Calculated properties

Formula  Symmetry  System  Functional  Remark  Electron affinity (EA) [eV]
Hg3CdS4  I-42m  (101) surface, ending in half a plane of Hg over S, Hg, S and Cd, from the bulk band edges  HSE  -  5.79
Sr2GdRuO6  P21/c  (10-1) surface, ending in O over O and O, from the bulk band edges  r²SCAN  -  4.10
Cu3 Ga2 O18 Se6  P21/c  (0 1 0) surface, Cu (out of CuGa2) termination above 3 O (out of 4 O), SeO, Cu, SeO (out of Se2O), 2 O, a half layer of O and Se2O, from the bulk band edges  HSE  -  4.16
Cd2 Mg1 Se4 Zn1  I-4  (1 1 0) surface, Se termination above MgCd, from the bulk band edges  HSE  -  4.13
Ba3CaRu2O9  P-3m1  (01-12) surface, ending in half a plane of O over BaRu, from the bulk band edges  HSE  -  2.95
CdC12N2H10Br2  P-1  (1 0 0) surface, Br termination above H, from the bulk band edges  HSE  -  4.28
Mn3Fe4V6O24  P-1  (001) surface, ending in half a plane of O over Fe, from the bulk band edges  r2SCAN+U  -  4.98
Bi2 Cs2 Pd1  Cmcm  (1 1 0) surface, Cs termination above Bi and Cs, from the bulk band edges  HSE  -  1.70
weberite-type Ag2ZnFeF7  -  (1 0 1) surface, 2 F termination above F, from the bulk band edges  r2SCAN+U  -  4.95
Mg2SiO4 (magnesium orthosilicate)  P-3m1  (10-10) surface, a half layer of Mg termination above 2 O, from the bulk band edges  r²SCAN  -  -2.01
Fe2 O5 Sr3  Cmmm  (1 1 0) surface, a half layer of Sr termination above O, Sr and O, from the bulk band edges  r2SCAN+U  -  1.09
KH2PO2 (potassium hypophosphite)  C2/c  (1 1 0) surface, H termination above HPO, from the bulk band edges  HSE  -  0.38
Ge2 O5 Sr1  C2/c  (0 1 1) surface, O termination above O, O and SrO, from the bulk band edges  HSE  -  2.90
Ba6 Hf5 S16  I4/mmm  (1 0 0) surface, Ba6 Hf5 S16 termination above Ba6 Hf5 S16, from the bulk band edges  r2SCAN+rVV10  -  4.14
BaS2O7 (barium pyrosulfate)  P-1  (1 0 1) surface, O termination above O, from the bulk band edges  HSE  -  2.00
CsMgCl3·6H2O  C2/c  (0 0 1) surface, a half layer of CsCl2 termination above H, from the bulk band edges  HSE  -  1.14
As2 Ba1 Sr1  P-62m  (11-20) surface, Sr termination above 2 Sr, from the bulk band edges  r2SCAN+rVV10  -  1.65
Zn2Ge3O8  P4332  (110) surface, ending in half a plane of Ge2O4 over 2 O, from the bulk band edges  HSE  -  4.62
P3 Pr1 Si1  Pna21  (1 0 0) surface, 2 P termination above Si, from the bulk band edges  HSE  4f levels left out  4.04
Ba1 Cu1 Se3 Y1  Cmcm  (0 1 0) surface, a half layer of Ba termination above a half layer of Ba and 2 Se, from the bulk band edges  HSE  -  0.86
Ca1 O12 Pd3 Ti4  Im-3  (3 1 0) surface, 2 Pd (out of Pd2Ti2) termination above 3 O, from the bulk band edges  r²SCAN  -  4.68
Sc2Se3 (scandium(III) selenide)  C2/c  (1 3 1) surface, Sc2Se3 termination above Sc2Se3, from the bulk band edges  r²SCAN  -  4.45
Ge5 Si11  Cm  (1 0 0) surface, Ge2Si2 termination above GeSi3 and Ge2Si2, from the bulk band edges  r²SCAN  -  4.17
Ag1 Al2 Cu1 Se4  I-42m  (0 0 1) surface, Ag (out of AgCu) termination above 2 Se, from the bulk band edges  HSE  -  3.31
As2 Ba1 Ca1  P-6m2  (10-11) surface, a half layer of As termination above Ca, from the bulk band edges  HSE  -  3.34
Ba1 Cu1 La1 S3  Pnma  (1 0 1) surface, S termination above S, from the bulk band edges  HSE  -  3.71
Cd2 Cu1 Ga1 Se4  I-42m  (1 1 0) surface, CuGaSe2 termination above Cd2Se2, from the bulk band edges  r2SCAN+rVV10  -  4.82
Ru3 Sb2 Zr2  R3m  (01-12) surface, a half layer of Ru termination above 2 Zr, from the bulk band edges  r²SCAN  -  2.61
2H-cuprous ferrite  P63/mmc  (11-20) surface, CuFeO2 termination above CuFeO2, from the bulk band edges  r2SCAN+U  -  3.73
alpha-iodic acid  -  (1 0 1) surface, O termination above O, from the bulk band edges  HSE  -  3.73
Mo1 O6 Ta2  C2/m  (3 1 0) surface, Mo termination above O (out of TaO), O, O, Ta (out of TaO) and O, from the bulk band edges  r²SCAN  -  4.36
BaWO4  P21/c  (100) surface, ending in O over O, O, O and Ba2W2, from the bulk band edges  r²SCAN  -  3.07